DFT results

PBEsol on HSE06 geometries predicts that interstitial Ru in monoclinic HfO2 (P21/c) (charge -1, spin 1/2, about C1 symmetry, nucleus: Hf with 7 O at 2.11 to 2.29 Å and 1 Ru at 2.72 Å, 2.72 Å from the atom with the most spin) (remark: hardly checked against measurements for such a metal; this charge is never the stable one; the isotropic part lacks core polarization) has an isotropic component of the ¹⁷⁷Hf hyperfine tensor of -5.33 MHz and an axial part (A∥ − A_iso)/2 of the ¹⁷⁷Hf hyperfine tensor of -0.21 MHz.